## lithium niobate-type MgTiO₃
PBEsol results
birefringence n_∥ − n_⊥ relative to the optic axis: -0.110